- cubic Ca2MgAl in Fm-3m: DFT (r2SCAN) nearest-neighbour Ca–Al distance 3.30 Å, nearest-neighbour Ca–Mg distance 3.30 Å